C2H5* dissociation to CH3* + CH2* on β-Mo2N(001) (Mo/N termination) by r²SCAN+rVV10//rev-vdW-DF2 (remark: the same calculation in rev-vdW-DF2 missed its lab check) => E_a from the adsorbed reactant 1.25 eV
Cl atom transfer from adsorbed MoCl3 to the Si-terminated (112) surface of tetragonal MoSi2, leaving MoCl2* by RPBE//rev-vdW-DF2 => E_a from the adsorbed reactant 0.21 eV